Computed values

| crystal | case | theory | saddle-point volume per cation site [Å³] | calculated band gap (at the transition state) [eV] |
|---|---|---|---|---|
| HfO2:Bi (Pca2₁, 12.5% cation-site substitution, 3.12% of O sites vacant for charge balance) | zero external stress, one special quasi-random Hf28Bi4O62 cell, domain-wall-free switching with interchange of the spacer and polar layers | r²SCAN+rVV10 | 34.40 | 3.19 |